1. Rh2LaP2 (P4/nmm, tetragonal), neutral La vacancy defect (VLa), 40-site supercell: SCAN density of states within about 0.4 eV of the Fermi level 0.539 states/eV per atom
2. NiSO (P4/nmm, tetragonal): GGA-PBEsol volume 12.5 Å³/atom
3. Cu2RhTa (I-4m2, tetragonal), neutral Cu vacancy defect (VCu) (site 2 of 2), 36-atom supercell, elemental reference states: HSE (remark: doubtful: it includes the strain energy of another functional's geometry) formation energy 1.39 eV
4. Al3AgLa12 (P4/mmm, tetragonal): r²SCAN lattice constant a 4.975 Å, lattice constant c 20.03 Å
5. Ti2Al2BaO8 (P-3, trigonal), (10-11) surface plane, thickness t = 8.2 Å: HSEsol+SOC electron affinity 1.94 eV
6. Ga3InZn (P1, triclinic), substitutional Ag on the Zn site (AgZn), 1 out of 5: PET-OMAD-S (machine-learned potential) substitution energy -0.04 eV
7. GaSrP (Pnma, orthorhombic), substitutional Cl on the P site (ClP), 1 out of 8: r2SCAN+rVV10+SOC (remark: doubtful: it includes the strain energy of another functional's geometry) substitution energy -0.67 eV
8. MoWSTe3 (Pm, monoclinic), neutral Mo vacancy defect (VMo) (8-fold site), 24-site supercell: r2SCAN+rVV10 density of states within about 0.4 eV of the Fermi level 0.424 states/eV per atom
9. MoK3Se4 (I-43m, cubic): GGA-PBEsol volume 30.6 Å³/atom
10. SnAuYCa (F-43m, cubic), (110) surface plane, thickness t = 12.9 Å: LDA (remark: doubtful: it includes the strain energy of another functional's geometry) surface energy 0.85 J/m2
11. Al4Au3Sr2Sb (P-4m2, tetragonal), substitutional In on the Au site (InAu) (4-fold site), 1 out of 12: r²SCAN substitution energy 0.58 eV
12. Ir6Zn3Al2Ga (Cmmm): r²SCAN formation energy -0.58 eV/atom
13. Pt2NiRu5 (C2/m, monoclinic): GGA-PBEsol computed band gap 0.00 eV
14. Ti6NO2 (P-31m, trigonal), (11-20) surface plane, thickness t = 7.7 Å: HSE computed band gap 0.00 eV
15. ZrAg2Sr2Se4S (Cm, monoclinic): BLYP (remark: doubtful: it includes the strain energy of another functional's geometry) formation energy -1.36 eV/atom
16. Zn8Hf (I4/mmm, tetragonal): r2SCAN+SOC density of states within about 0.4 eV of the Fermi level 0.335 states/eV per atom
17. hexagonal NiSe (P63/mmc, hexagonal): PBEsol+DMFT computed band gap 0.00 eV
18. RuBaO3 (P63mc, hexagonal), substitutional F on the O site (FO), 8.33% F doping: LDA (remark: doubtful: the cells may differ in a second way, such as a distortion that only some of them made, so their differences needn't come from the stated change) density of states within about 0.4 eV of the Fermi level 0.571 states/eV per atom
19. VPt3 (Pm-3m), Mn substituting for Pt, 1 in 24: r²SCAN (remark: doubtful: the run may have ended in a false, metastable or unconverged electronic or spin state) substitution energy -0.06 eV
20. TlKSe3 (Cmc21, orthorhombic): GGA-PBEsol elastic Debye temperature 141.5 K
21. Ir2Ti3Ge3 (P-62m, hexagonal): r²SCAN lattice constant a 7.073 Å, lattice constant c 2.919 Å
22. Sc2RuBi (P4/mmm), (110) surface, 9.2 Å film: HSE work function 4.05 eV
23. AlCu7 (R-3m, rhombohedral), (11-20) surface plane, thickness t = 5.2 Å: EAM (force field) surface energy 1.64 J/m2
24. Cs3PS3 (R3m, rhombohedral): HSE lattice constant a 11.14 Å, lattice constant c 6.928 Å, density 3.515 g/cm³, mean distance to the nearest neighbour 2.699 Å, mean distance from S to its nearest neighbour 2.107 Å